r²SCAN+SOC run on AgAuSn (F-43m), (110) surface plane, 11.3 Å thick layer (remark: doubtful) finished: DOS within ~0.2 eV of EF = 0.452 states/eV per atom
GGA-PBEsol run on O3SrTi (Imma), Ta_Ti, 1-in-6 replacement finished: substitutional energy = 0.66 eV
HSE run on La3Pt2Zn4 (C2/m), neutral O_i, pure-element reservoirs, 27-atom supercell (remark: doubtful: it includes the strain energy of another functional's geometry) finished: E_form = -4.01 eV
GGA-PBEsol run on NbMoNi2Al4 (P-4m2), neutral Mo-on-Al antisite (next to 4 Al, 2 Mo, 2 Nb and 4 Ni), 32-atom cell, from the pure elements finished: E_form = 0.71 eV
r²SCAN run on CaMn4Ge6 (I-42m) (remark: doubtful) finished: atomic volume = 16.8 Å³ per atom
optB88-vdW run on AlGa3Pt2Sc2 (Cm), (010) surface plane, 4.2 Å thick layer finished: work function Φ = 4.55 eV
r²SCAN run on Cd3Mg2S3Se2 (R3m) finished: atomic volume = 25.7 Å³ per atom
r²SCAN+SOC run on AgPdZr (P63/mmc), neutral Pd_Zr, pure-element reservoirs, 36-atom supercell (remark: doubtful: it includes the strain energy of another functional's geometry) finished: E_form = 1.07 eV
DD-RSH-CAM run on Al2InN6Sc3 (Pm), Ga_Al (site 2 of 2), 1-in-8 replacement finished: calculated widest DOS gap near the Fermi level EF = 2.753 eV, calculated energy of the lowest unoccupied state relative to the highest occupied state = 2.753 eV
r²SCAN run on AuSbYb, (10-10) slab, ~8 Å thick, outermost Au replaced by Ag (remark: 4f levels left out) finished: calculated band gap = 0.00 eV
GGA-PBEsol run on Ca2RuZn6 (P-3m1), (0001) surface plane, 5.8 Å thick layer finished: E_surf = 0.96 J/m²
r²SCAN+D3(BJ)-ATM run on SrRh2B2 (Fddd), (010) surface, 9.3 Å film finished: work function Φ = 3.81 eV